Computed values

HSE06 hybrid DFT predicts that B3N2As in R32, No. 155 (keeping the B3N2P lattice) has a calculated E_g (direct) of 2.517 eV.
DFT-LDA predicts that SrNiSeO6 in P312, No. 149 (at a pressure of 2 GPa) has a calculated E_g (direct) of 1.208 eV.
r²SCAN+D4+SOC predicts that Zn4S3Se in P-4m2, No. 115 (at a pressure of 8 GPa) has a calculated E_g (direct) of 2.748 eV.
HSE06 hybrid DFT predicts that CdPbF6 in R-3, No. 148 (remark: doubtful: it relaxed to a cell whose proportions differ from the given one's by over 8%) has a calculated E_g (direct) of 4.261 eV.
DFT-LDA predicts that Zn5S3Te2 in C2 (-3% uniaxial strain along [010]) has a calculated E_g (direct) of 1.285 eV.
r²SCAN+rVV10 predicts that Tl2BaSn2Te4 in C2/m, No. 12 (-1.5% [010] uniaxial strain) has a calculated E_g (direct) of 0.918 eV.
r²SCANh gives Hg4ZnS4Te in Imm2, No. 44 a calculated E_g (direct) of 0.193 eV.
Hartree-Fock predicts that K2AgIrCl6 in P-3m1 (+1% uniaxial strain along [1-100], other dimensions held) has a calculated E_g (direct) of 11.69 eV.